First-principles data

At the r2SCAN with a full core hole level, an O atom (neighbours Ga at 1.84 Å (which has 5 O), Ga at 1.96 Å (5 O), Ga at 1.98 Å (5 O), Ga at 2.21 Å (5 O)) in amorphous In-Ga-O with In:Ga = 1:5 (defect-free quenched configuration #8, spectral broadening 1 eV, measured ZnO peak used as the energy calibration standard) (remark: such values missed their lab check; a learned potential made the glass) shows an onset of the O K-edge absorption (where the cross-section reaches 0.25 Mb) of 532.96 eV, a centroid of the O K-edge absorption (over 528 to 548 eV) of 539.34 eV, a peak energy of the O K-edge absorption (1st of 4 peaks) of 534.5 eV, a peak energy of the O K-edge absorption (2nd of 4 peaks) of 539.6 eV, a peak energy of the O K-edge absorption (3rd of 4 peaks) of 541.8 eV and a peak energy of the O K-edge absorption (4th of 4 peaks) of 545.2 eV.